hexagonal La2O3 in P-3m1, Ge on La's site next to a vacancy of O, charge 0, spin 1/2, on the O site with 4 La at a mean 2.39 Å, about Cs symmetry, nucleus: La with 6 O at 2.32 to 2.84 Å, 3.91 Å from the atom with the most spin; HSE06 hybrid DFT (remark: this charge is never the stable one; the isotropic part lacks core polarization); principal ¹³⁹La hyperfine value (smallest in size) 131 MHz; principal ¹³⁹La hyperfine value (middle in size) 131 MHz; principal ¹³⁹La hyperfine value (largest in size) 155 MHz